formula  symmetry  system  theory  remark  ΔHf [eV atom⁻¹]  expt.
Mg6BSi2  P-62m  -  PBE  -  0.04  -
wurtzite CSi  -  initial structure: wurtzite  vdW-DF-C09  doubtful: it includes the strain energy of another functional's geometry  -0.25  CSi (cubic, beta, F-43m): formation enthalpy -65.3 kJ/mol, or -0.338 eV/atom (298.15 K)
cubic HfO2  Fm-3m  -  PBEsol  doubtful: it includes the strain energy of another functional's geometry  -3.60  HfO2 (monoclinic, P21/c): formation enthalpy -1144.7 kJ/mol (298 K)
Hg2MoO4  I4/mmm, no. 139  -  WC  doubtful: it includes the strain energy of another functional's geometry  -1.10  -
Mg2Cd2HgSe5  P3m1  -  PET-OMat-S (machine-learned potential)  -  -0.78  -
MoO6Te  P4/mbm, no. 127  -  PBE  doubtful: it includes the strain energy of another functional's geometry  -1.12  -
Al4HfMgN6  Cm, no. 8  -  PET-OMAD-S (machine-learned potential)  -  -1.43  -
K2LiSb  Cmcm, no. 63  -  PBE  -  -0.49  -
ScZn2  I41/amd, no. 141  -  PET-OMat-S (machine-learned potential)  -  -0.25  -
BLiO4Pb  I-4, no. 82  -  LDA  doubtful: it includes the strain energy of another functional's geometry  -1.97  -
ordered AlAs0.6Sb0.4  Imm2, no. 44  -  SevenNet-0 (machine-learned potential)  -  -0.36  -
Cl3HRb4  P4/mmm, no. 123  -  PBE  -  -1.52  -